* amorphous indium gallium zinc oxide with an atomic ratio of In:Ga:Zn = 5:1:6, H atom (neighbours Zn at 1.78 Å (which has 4 O), Zn at 1.80 Å (4 O), In at 2.09 Å (4 O); nearest O at 2.27 and 2.37 Å) with the most spin in its sphere at interstitial H (charge 0; as H on metal; nearest metals Zn at 1.8 Å, Zn at 1.8 Å, In at 2.1 Å, Zn at 2.9 Å and In at 3.5 Å): LAK on r2SCAN geometries (remark: a learned potential made the glass; the structure isn't a minimum in HSE06; this form is never the stable one in HSE06) l = 0 component of the spin population in the atom's PAW augmentation sphere 0.132 electrons
* amorphous Ga-Zn oxide (Ga:Zn = 2:1), O atom (neighbours Ga at 1.82 Å (which has 3 O), Ga at 1.88 Å (4 O), Zn at 2.01 Å (4 O); 1.62 Å from the defect) at an O vacancy (charge +1; the missing O was bonded to 3 Ga; nearest metals Ga at 1.5 Å, Ga at 2.2 Å, Ga at 2.6 Å, Zn at 3.3 Å and Ga at 3.3 Å): r²SCAN (remark: a learned potential made the glass; this form is never the stable one in HSE06) l = 0 component of the spin population in the atom's PAW augmentation sphere 0.006 electrons, p spin population ρp inside the atom's PAW sphere 0.050 electrons